Calculated properties

Crystal & Space group & Method & E_vac − EF [eV] \\
\hline
Ru4 Sc3 Ta1(213) slab & I4/mmm, No. 139 & r2SCAN & 3.60 \\